Simulation summary

NbH in I4/mmm, (001) in-plane biaxial strain of +1.5% / rSCAN / density of states within about 0.2 eV of the Fermi level 0.360 states/eV per atom / mean Fermi velocity 6.189 10⁵ m/s
WMoIrPt in Pmm2 / DFT (PBE) / bulk modulus 307 GPa
Zr₃Si₃N₈ in P6̄ / DFT (PBE) / mean electron mass 0.47 electron masses
HfPd₂NiSi₄ in Pm / PET-OMat-S (machine-learned potential) / lowest optical phonon at the zone centre (negative if imaginary) 80.09 cm⁻¹
VIrSi in F4̄3m / DFT (PBEsol) / shear modulus (Hill average) 81.77 GPa / Young's modulus (Hill average) 218.0 GPa / elastic constant C11 294.6 GPa / elastic constant C12 179.3 GPa / elastic constant C44 103.3 GPa
TiPd₂Ir in Fm3̄m / DFT (PBEsol) / lowest optical phonon at the zone centre (negative if imaginary) 107.9 cm⁻¹
α′-Ag₃In in Pm3̄m, uniaxial strain ε = +1% along [001] / DFT (PBE) (remark: doubtful: the k-mesh, or the interpolation on it, may be too coarse) / density 9.596 g/cm³ / mean distance to the nearest neighbour 2.978 Å / shortest distance from In to its first shell of neighbours 2.978 Å / longest distance from In to its first shell of neighbours 3.002 Å / mean transverse strain -0.600 %
SnSi₅ in P3m1 / DFT (PBE) / shear modulus (Hill average) 48.17 GPa / Young's modulus (Hill average) 118.7 GPa / elastic constant C11 140.6 GPa / elastic constant C12 43.06 GPa / elastic constant C13 34.07 GPa / elastic constant C33 161.7 GPa
GeSi5N8 in Pm, +2.25% biaxial strain in the (001) plane, other dimensions held / DFT (PBEsol) / mean distance to the nearest neighbour 1.762 Å / shortest distance from N to its first shell of neighbours 1.735 Å / longest distance from N to its first shell of neighbours 1.859 Å
PtGeSi in I-4m2 / DFT (PBEsol) / density 9.802 g/cm³ / mean distance to the nearest neighbour 2.562 Å / lattice constant a 3.850 Å / lattice constant c 6.762 Å / mean distance from the Ge site to its 4 nearest neighbours 2.562 Å
MgInAlO4 in R3m, +1% uniaxial strain along [1-100] / DFT (PBE) / mean transverse strain -0.318 %
PbSi7C4Ge4 in P3m1 / SevenNet-l3i5 (machine-learned potential) (remark: without LO-TO splitting) / top optical phonon 810 cm⁻¹
Nb₂Ta₃ in I4/mmm / DFT (PBEsol) / volume 17.6 Å³ per atom
SiGe in C2/m, (100) in-plane biaxial strain of +0.75% / PBE0@PBE / computed band gap 1.62 eV [experiment: Si0.5Ge0.5 (alloy, amorphous): optical gap 1.45 eV (film, hydrogenated a-Si,Ge:H, about 50 at.% Ge, glow discharge, Tauc plot)]
monoclinic NbTe₂ in C2/m / optB86b-vdW / density of states within about 0.2 eV of the Fermi level 0.418 states/eV per atom
rocksalt InAs, +1.6% (111) biaxial strain, out-of-plane dimension fixed / PBEsol+SOC / density of states within about 0.2 eV of the Fermi level 0.589 states/eV per atom / mean Fermi velocity 8.013 10⁵ m/s
TiO₂(B) in C2/m, uniaxial strain ε = -1% along [010] / r2SCAN meta-GGA / energy relative to the unstrained cell 1.024 meV/atom / uniaxial stress, positive in tension -2.559 GPa
InAlSb₂ in P4̄m2, (001) in-plane biaxial strain of -0.75% / revPBE / computed smallest direct gap 0.701 eV
TaW₃CN₃ in P3m1 / DFT (PBE) / energy of formation -0.48 eV per atom
LiCu3Ru2S6 in C2/m / AM05 (remark: doubtful: it includes the strain energy of another functional's geometry) / energy of formation -0.22 eV per atom
cubic TiC / rSCAN / energy of formation -1.03 eV per atom [experiment: formation enthalpy -184.1 kJ/mol (298.15 K, oxygen bomb calorimetry)]
ε-Ag₃Sn in Pmmn, (001) in-plane biaxial strain of +1.6% / revTPSS (remark: doubtful: the k-mesh, or the interpolation on it, may be too coarse) / density of states within about 0.2 eV of the Fermi level 0.245 states/eV per atom
CaPbHf2O6 in Amm2 / r2SCAN meta-GGA / volume 13.5 Å³ per atom
Ba₂ZrNbO₆ in P4/mmm / DFT (PBE) / volume 14.6 Å³ per atom
AgVS₂ in C2/m / MACE-MPA-0 (machine-learned potential) / volume 17.4 Å³ per atom
TiWAl₂Co₂ in C222₁ / PET-OMat-S (machine-learned potential) / volume 13.3 Å³ per atom
α-quartz SiO2 in P3121, -2% biaxial strain in the (0001) plane / HSE06@PBE / computed band gap 7.80 eV [experiment: unstrained SiO2 (quartz, P3121): band gap 9.0 eV (approximate)]
luzonite AlGa₃As₄ / GFN1-xTB (tight binding) / shear modulus (Hill average) 24.86 GPa / Young's modulus (Hill average) 63.66 GPa / elastic constant C11 74.91 GPa / elastic constant C12 35.08 GPa / elastic constant C44 28.83 GPa / Poisson's ratio (Hill average) 0.281
InY₂AlN₄ in P3m1, +1% (0001) biaxial strain, out-of-plane dimension fixed / DFT-LDA (remark: doubtful) / hole mass (harmonic mean over directions) 1.855 m_e
AlBNP in R3m / PET-OMat-S (machine-learned potential) / volume 11.6 Å³ per atom
GeSi₁₁ in Cm / PET-MAD-S 1.6 (machine-learned potential) / energy of formation 0.00 eV per atom
TaNbVN₃ in P3m1 / revPBE / density of states within about 0.4 eV of the Fermi level 0.301 states/eV per atom